Simulation summary

r²SCAN+rVV10 predicts that a gain peak (mostly the N-H stretch of hydrogen-bonded NH bonded to three Al) in the infrared difference spectrum (after less before, reacting groups only, field normal to the surface, 20 cm-1 line width) of the step O-H* + HfCl4 → O-HfCl3* + HCl on AlN(10-10) surface with each top-layer Al capped by one OH and each top-layer N by one H (cell area 0.9 nm²) (remark: not checked against measurements; the product may have lower forms) has a ΔIIR gained per cell (equal-height single line) of 28 km/mol. r²SCAN+rVV10 predicts that a gain peak (mostly the antisymmetric deformation of CH3 bonded to C) in the infrared difference spectrum (after less before, reacting groups only, field normal to the surface, 20 cm-1 line width) of the step ZnEt2 → ZnEt* + Et* on clean Ru(0001) surface (cell area 1.0 nm²) (remark: not checked against measurements; the product may have lower forms) has a ΔIIR gained per cell (equal-height single line) of 1.7 km/mol. r²SCAN+rVV10 predicts that a gain peak (mostly the bend of OH bonded to Si) in the infrared difference spectrum (after less before, reacting groups only, field normal to the surface, 20 cm-1 line width) of the step Ge-O-H* + Hf(NMe2)4 → Ge-O-Hf(NMe2)3* + HNMe2 (earlier: GeCl4 binds at O-H and loses Cl as HCl, then H2O replaces the grafted group's Cl with OH, releasing HCl (three times)) on SiO2(101) (α-cristobalite, 4.9 single silanols/nm²) (cell area 1.6 nm²) (remark: not checked against measurements; the product may have lower forms) has a ΔIIR gained per cell (equal-height single line) of 90 km/mol. r²SCAN+rVV10 predicts that a gain peak (mostly the Si-H stretch of SiH bonded to two Ge and Si) in the infrared difference spectrum (after less before, reacting groups only, field normal to the surface, 20 cm-1 line width) of the step PH3(g) → PH2* + H* (at the two atoms of one dimer (bare Si and bare Si)) on clean Si0.25Ge0.75(001) (2 × 1) (cell area 2.5 nm²) (remark: not checked against measurements; the product may have lower forms) has a ΔIIR gained per cell (equal-height single line) of 13 km/mol. r²SCAN+rVV10 gives a gain peak (mostly the umbrella of CH3 bonded to N) in the infrared difference spectrum (after less before, reacting groups only, field normal to the surface, 20 cm-1 line width) of the step Hf(NMe2)4 → Hf(NMe2)3* + NMe2* on bare Ir(111) (1.0 nm² cell) (remark: not checked against measurements; the product may have lower forms) a ΔIIR gained per cell (equal-height single line) of 2.2 km/mol. r²SCAN+rVV10 gives a gain peak (mostly the antisymmetric C-H stretch of CH3 bonded to N; the 3rd highest in wavenumber of 3 such) in the infrared difference spectrum (after less before, reacting groups only, field normal to the surface, 20 cm-1 line width) of the step O-H* + Hf(NMe2)4 → O-Hf(NMe2)3* + HNMe2 on fully OH-covered Si-face 4H-SiC(0001) surface (one OH on each surface Si) (cell area 1.0 nm²) (remark: not checked against measurements; an idealized termination; the product may have lower forms) a ΔIIR gained per cell (equal-height single line) of 74 km/mol.